First-principles data

Calculations on tetragonal In2MgGeN4 in I-4, tetragonal with vdW-DF-cx yield a harmonic mean of the directional hole effective masses of 0.304 m_0.
With DFT-PBEsol, we obtain for AlB2N3 in I-4m2 (remark: doubtful) a harmonic mean of the directional hole effective masses of 0.785 m_0.
With DFT-PBE, we obtain for rock-salt sodium fluoride ([110] axis strained uniaxially by -1%) a harmonic mean of the directional hole effective masses of 2.486 m_0, a total energy per atom referenced to zero strain of 0.229 meV per atom and a uniaxial stress (+ tensile, − compressive) of -0.722 GPa.
Calculations on ilmenite-type magnesium titanate with revPBE (remark: doubtful) yield a harmonic mean of the directional hole effective masses of 2.554 m_0.
Calculations on rhombohedral ScLiS2 in R-3m, rhombohedral (4 GPa) with MS2 yield a harmonic mean of the directional hole effective masses of 0.688 m_0.
With DFT-PBEsol, we obtain for MgZnO2 in P-4m2 (-1.6% biaxial strain in the (100) plane) a harmonic mean of the directional hole effective masses of 0.824 m_0, a Hill shear modulus of 40.06 GPa, an E_VRH of 109.8 GPa, a total energy per atom referenced to zero strain of 4.567 meV per atom and a mean in-plane stress σ_∥ (positive = tensile) of -3.390 GPa.
With DFT-PBEsol, we obtain for orthorhombic indium(I) bromide in Cmcm, orthorhombic a harmonic mean of the directional hole effective masses of 0.236 m_0, a Hill shear modulus of 9.81 GPa, an E_VRH of 25.69 GPa, a Poisson's ratio (Voigt–Reuss–Hill average) of 0.309 and a polycrystalline longitudinal sound velocity of 2.580 km/s.
With DFT (LDA), we obtain for TiSiC2 in P3m1 (+0.75% uniaxial strain along [11-20]) (remark: doubtful: the k-points may have missed a band edge, or a crossing of bands) a harmonic mean of the directional hole effective masses of 0.365 m_0.